Computed values

compound  space group  case  method  remark  result
KLuTe2  R-3m  -  HSE06  -  computed direct band gap 3.074 eV
Mg$_2$Mn$_3$S$_2$Te$_3$  R3m  -  r2SCAN  -  mean atomic volume 28.3 Å3/atom
Sn5STe4  R-3m  -1% biaxial strain in the (10-10) plane  r2SCAN  -  mean atomic volume 30.2 Å3/atom
CoCu$_7$  Fm-3m  -  HSE06  not the ground state; doubtful  minimum optical phonon frequency ω$_{min}$ at the Γ point (imaginary modes negative) 107.4 cm-1